Simulation summary

Zn3Al2Te6 (R3, #146) / HSE06 hybrid DFT / computed direct band gap: 2.46 eV
BaSr3SbAsO (I4mm, #107) / HSE06 hybrid DFT / computed direct band gap: 1.40 eV